| Compound | Symmetry | Functional | Remark | Result |
|---|---|---|---|---|
| Co2WSi3 | P-4m2 | PET-OMat-S (machine-learned potential) | - | elastic constant C44 83.01 GPa; polycrystalline Poisson's ratio ν (Hill average) 0.315; polycrystalline longitudinal sound velocity 6.305 km/s; polycrystalline transverse sound velocity 3.276 km/s; elastic Debye temperature θ_D 456.5 K |
| Ca3STe2 | I4/mmm | PET-MAD-S 1.6 (machine-learned potential) | - | elastic constant C44 24.37 GPa; polycrystalline Poisson's ratio ν (Hill average) 0.217; polycrystalline longitudinal sound velocity 4.635 km/s; polycrystalline transverse sound velocity 2.785 km/s; elastic Debye temperature θ_D 297.0 K |
| ordered Sn0.5Ge0.5Te2 | P-42c | PET-OMat-S (machine-learned potential) | - | elastic constant C44 13.73 GPa; polycrystalline Poisson's ratio ν (Hill average) 0.217; polycrystalline longitudinal sound velocity 2.368 km/s; polycrystalline transverse sound velocity 1.424 km/s; elastic Debye temperature θ_D 140.0 K |
| ReRu2 | P63/mmc | PET-OMat-S (machine-learned potential) | - | elastic constant C44 165.6 GPa; polycrystalline Poisson's ratio ν (Hill average) 0.268; polycrystalline longitudinal sound velocity 5.921 km/s; polycrystalline transverse sound velocity 3.336 km/s; elastic Debye temperature θ_D 456.3 K |
| LaMnCo2 | R-3m | SevenNet-0 (machine-learned potential) | - | elastic constant C44 14.66 GPa; polycrystalline Poisson's ratio ν (Hill average) 0.378; polycrystalline longitudinal sound velocity 4.121 km/s; polycrystalline transverse sound velocity 1.827 km/s; elastic Debye temperature θ_D 235.9 K |
| ordered Ir2Ge0.5Si0.5 | P4/mmm | MACE-MPA-0 (machine-learned potential) | - | elastic constant C44 53.08 GPa; polycrystalline Poisson's ratio ν (Hill average) 0.348; polycrystalline longitudinal sound velocity 4.695 km/s; polycrystalline transverse sound velocity 2.266 km/s; elastic Debye temperature θ_D 303.4 K |
| HfSeH2 | R3m | PET-OMAD-S (machine-learned potential) | - | elastic constant C44 77.84 GPa; polycrystalline Poisson's ratio ν (Hill average) 0.195; polycrystalline longitudinal sound velocity 5.201 km/s; polycrystalline transverse sound velocity 3.200 km/s; elastic Debye temperature θ_D 464.5 K |
| SrCuCl4 | I4/mcm | PBEsol | not the ground state | elastic constant C44 5.55 GPa; highest spin moment of any atom 0.481 μ_B; polycrystalline Poisson's ratio ν (Hill average) 0.378; polycrystalline longitudinal sound velocity 3.951 km/s; polycrystalline transverse sound velocity 1.752 km/s; elastic Debye temperature θ_D 203.8 K |
| ZnInGaTe4 | I-4 | PET-OMAD-S (machine-learned potential) | - | elastic constant C44 24.51 GPa; polycrystalline Poisson's ratio ν (Hill average) 0.252; polycrystalline longitudinal sound velocity 3.092 km/s; polycrystalline transverse sound velocity 1.781 km/s; elastic Debye temperature θ_D 187.3 K |
| ZrAuCuZn | F-43m | PBEsol | - | elastic constant C44 44.91 GPa; Drude plasma energy ħω_p averaged over directions 4.169 eV; direction-averaged resistivity scaling figure of merit (ρ_0λ) 16.17 10⁻¹⁶ Ω m²; polycrystalline Poisson's ratio ν (Hill average) 0.416; polycrystalline longitudinal sound velocity 4.072 km/s; polycrystalline transverse sound velocity 1.542 km/s |
| CdHgZnSe3 | P3m1 | PET-MAD-S 1.6 (machine-learned potential) | - | elastic constant C44 15.70 GPa; polycrystalline Poisson's ratio ν (Hill average) 0.345; polycrystalline longitudinal sound velocity 3.426 km/s; polycrystalline transverse sound velocity 1.668 km/s; elastic Debye temperature θ_D 186.0 K |
| LaRuCoB2 | I-4m2 | PET-OMat-S (machine-learned potential) | - | elastic constant C44 41.13 GPa; polycrystalline Poisson's ratio ν (Hill average) 0.262; polycrystalline longitudinal sound velocity 5.298 km/s; polycrystalline transverse sound velocity 3.010 km/s; elastic Debye temperature θ_D 407.9 K |
| Sr2Rh | Fm-3m | r2SCAN | - | elastic constant C44 5.20 GPa; polycrystalline Poisson's ratio ν (Hill average) 0.334 |
| Ti2TaCd | Fm-3m | PBEsol | - | elastic constant C44 53.43 GPa; Drude plasma energy ħω_p averaged over directions 3.823 eV; direction-averaged resistivity scaling figure of merit (ρ_0λ) 10.35 10⁻¹⁶ Ω m²; polycrystalline Poisson's ratio ν (Hill average) 0.375; polycrystalline longitudinal sound velocity 4.435 km/s; polycrystalline transverse sound velocity 1.985 km/s |
| BaSr2O3 | P-3m1 | PET-OMat-S (machine-learned potential) | - | elastic constant C44 48.57 GPa; polycrystalline Poisson's ratio ν (Hill average) 0.244; polycrystalline longitudinal sound velocity 5.148 km/s; polycrystalline transverse sound velocity 2.997 km/s; elastic Debye temperature θ_D 370.6 K |
| BeCd2HgTe4 | I-42m | PET-OMat-S (machine-learned potential) | - | elastic constant C44 23.20 GPa; largest normal-mode wavenumber at the simulation cell's Brillouin-zone center 410.8 cm⁻¹; mixing energy relative to BeCd3Te4 and BeHg3Te4 in the I-42m structure 0.616 meV per atom; polycrystalline Poisson's ratio ν (Hill average) 0.307; polycrystalline longitudinal sound velocity 3.191 km/s; polycrystalline transverse sound velocity 1.682 km/s |